rhombohedral Bi1 Sn1 (No. 160) by HSE06 => computed VBM–CBM gap 0.0 eV
tetragonal Al2 O6 W1 (No. 136) by DD-r²SCANH with spin-orbit coupling => computed VBM–CBM gap 3.9 eV